Computed values

- CMgTi3 [No. 221], Ag on the Mg site (Ag_Mg), 1/7 substitution: DFT (r2SCAN) D(E) averaged from about 0.4 eV below to about 0.4 eV above EF 0.582 states/eV per atom
- BIn5N3P3 [No. 156], Mg on the In site (Mg_In) (site 4 of 5), dopant: Mg, 5%: TM D(E) averaged from about 0.4 eV below to about 0.4 eV above EF 0.080 states/eV per atom
- Al2Hf3Nb [No. 164]: DFT (PBEsol) D(E) averaged from about 0.4 eV below to about 0.4 eV above EF 0.785 states/eV per atom
- O4TlW [No. 65]: WC D(E) averaged from about 0.4 eV below to about 0.4 eV above EF 0.298 states/eV per atom
- Fe2Al3Si [Fd-3m], Tl substituting for Al, 1 in 12: DFT (r2SCAN) D(E) averaged from about 0.4 eV below to about 0.4 eV above EF 0.536 states/eV per atom
- BaInTeO6 [P312], neutral O vacancy, 27-atom cell: DFT (r2SCAN) D(E) averaged from about 0.4 eV below to about 0.4 eV above EF 0.555 states/eV per atom
- Al5Ni2Zr [No. 139]: DFT (r2SCAN) D(E) averaged from about 0.4 eV below to about 0.4 eV above EF 0.300 states/eV per atom
- LaScZn2 [No. 123]: DFT-LDA D(E) averaged from about 0.4 eV below to about 0.4 eV above EF 0.941 states/eV per atom
- MnAu2Al [P4/mmm]: r²SCAN+rVV10 (remark: not the ground state) D(E) averaged from about 0.4 eV below to about 0.4 eV above EF 0.379 states/eV per atom, electron spin polarization in an energy window around EF -24.48 %, largest single-site spin moment (m_max) 4.243 μ_B
- Sc4Ag2ZnAl [R-3m], neutral Ag vacancy, 32-atom cell: DFT-LDA D(E) averaged from about 0.4 eV below to about 0.4 eV above EF 1.012 states/eV per atom
- ScZr5Zn4 [P4/mmm], Hg substituting for Zn (site 1 of 2), 1 in 16: r²SCAN+D3(BJ) D(E) averaged from about 0.4 eV below to about 0.4 eV above EF 0.738 states/eV per atom
- PdPt2Ti2 [No. 127]: hybrid DFT (HSE06) D(E) averaged from about 0.4 eV below to about 0.4 eV above EF 0.356 states/eV per atom
- CGeSi6 [No. 25], neutral C vacancy (V_C), 32-atom supercell: DFT-LDA D(E) averaged from about 0.4 eV below to about 0.4 eV above EF 0.171 states/eV per atom
- F5Pd2 [No. 2], neutral F vacancy (V_F) (site 5 of 5), 28-atom supercell: DFT (PBEsol) D(E) averaged from about 0.4 eV below to about 0.4 eV above EF 0.518 states/eV per atom
- Pt7Rh4Ru [No. 164]: DFT (PBEsol) D(E) averaged from about 0.4 eV below to about 0.4 eV above EF 1.491 states/eV per atom, GH 114.0 GPa, Young's modulus (Voigt–Reuss–Hill average) 303.0 GPa, elastic tensor component C11 462.2 GPa, elastic tensor component C12 229.7 GPa, elastic tensor component C13 197.5 GPa
- CoHf2NiSi2 [No. 160]: r²SCAN+rVV10 D(E) averaged from about 0.4 eV below to about 0.4 eV above EF 0.761 states/eV per atom, electron spin polarization in an energy window around EF -33.72 %, largest single-site spin moment (m_max) 0.657 μ_B
- Al11Sr3 [No. 12], Ge on the Al site (Ge_Al) (12-fold site), 1/22 substitution: DFT (PBEsol) (remark: doubtful: it relaxed to a cell whose proportions differ from the given one's by over 8%) D(E) averaged from about 0.4 eV below to about 0.4 eV above EF 0.342 states/eV per atom
- La2Sn5 [P2/m], Hf substituting for La (12-fold site), 1 in 8: hybrid DFT (HSE06) (remark: doubtful: this method may have relaxed the cell to another structure than the given one) D(E) averaged from about 0.4 eV below to about 0.4 eV above EF 0.397 states/eV per atom
- Ca2Cu4Mg [No. 140]: AM05 D(E) averaged from about 0.4 eV below to about 0.4 eV above EF 0.484 states/eV per atom
- IrTiZn2 [No. 216]: HISS D(E) averaged from about 0.4 eV below to about 0.4 eV above EF 0.505 states/eV per atom
- HfIrCoAl [I-4m2]: DFT (PBEsol) D(E) averaged from about 0.4 eV below to about 0.4 eV above EF 0.441 states/eV per atom, electron spin polarization in an energy window around EF 25.54 %, GH 81.88 GPa, Young's modulus (Voigt–Reuss–Hill average) 216.9 GPa, elastic tensor component C11 279.5 GPa, elastic tensor component C12 169.7 GPa
- BMgPdRh2 [No. 10], Cu on the Pd site (Cu_Pd), 1/6 substitution: HSE12s D(E) averaged from about 0.4 eV below to about 0.4 eV above EF 0.537 states/eV per atom
- Se4Ti5 [No. 87], Zr on the Ti site (Zr_Ti) (7-fold site), 1/15 substitution: DFT (r2SCAN) D(E) averaged from about 0.4 eV below to about 0.4 eV above EF 0.741 states/eV per atom
- AlPdPt6 [No. 123], Ni on the Pd site (Ni_Pd), 1/4 substitution: rVV10 D(E) averaged from about 0.4 eV below to about 0.4 eV above EF 1.000 states/eV per atom